First-principles data

| Compound | System | Theory | Result |
|---|---|---|---|
| reactant complex of the gas-phase protolysis WHCp2Cl + HCl → WCp2Cl2 + H2 | multiplicity: singlet | ωB97X-D3(BJ) | length of the W–H bond that is cleaved in the reaction 1.69 Å; MBO of the W–H bond that breaks in the reaction 0.89; length of the H–Cl bond that is cleaved in the reaction 1.31 Å; MBO of the H–Cl bond that breaks in the reaction 0.89; r_W–Cl (bond formed during the reaction) 4.38 Å; Mayer bond order of the new W–Cl bond made by the reaction 0.03 |
| gas-phase reaction WH2Br3 + H2 → WH3Br2 + HBr | - | ωB97X-D3(BJ) | W-H distance (new bond, first product) 1.68 Å; Mayer bond index for the W-H bond formed in the first product 0.96; Hirshfeld charge of W in the first product 0.35 e; new H–Br bond length in the second product 1.42 Å; BO_Mayer(H–Br) of the new bond in product 2 0.99 |